DFT results

At the transition-state theory on CCSD(T)//PBE0-D3(BJ) level, the gas-phase reaction MoHCl3(NCMe)2 → MoCl2(NCMe)2 + HCl (NCMe: acetonitrile) (remark: not checked against measurements; the products need a change of spin) shows a log10[k∞(200 °C)/s⁻¹] of -2.5, a log10[k∞(300 °C)/s⁻¹] of 0.4 and a log10[k∞(400 °C)/s⁻¹] of 2.4. At the transition-state theory on ωB97M(2)//PBE0-D3(BJ) level, the gas-phase reaction Hf(NHtBu)(NMe2)3 → Hf(NH2)(NMe2)3 + Me2C=CH2 (remark: not checked against measurements) shows a log10[k∞(200 °C)/s⁻¹] of -19.4, a log10[k∞(300 °C)/s⁻¹] of -13.7 and a log10[k∞(400 °C)/s⁻¹] of -9.7. According to transition-state theory on PBE0-D3(BJ), the gas-phase reaction SiH3(OiPr) → SiH2 + iPrOH (remark: not checked against measurements; the saddle lies below the separated products) has a log10[k∞(200 °C)/s⁻¹] of -20.4, a log10[k∞(300 °C)/s⁻¹] of -14.5 and a log10[k∞(400 °C)/s⁻¹] of -10.3. According to transition-state theory on ωB97M(2)//PBE0-D3(BJ), the gas-phase reaction VO(OiPr)3 → VO(OH)(OiPr)2 + propene (remark: not checked against measurements) has a log10[k∞(200 °C)/s⁻¹] of -12.5, a log10[k∞(300 °C)/s⁻¹] of -7.8 and a log10[k∞(400 °C)/s⁻¹] of -4.4.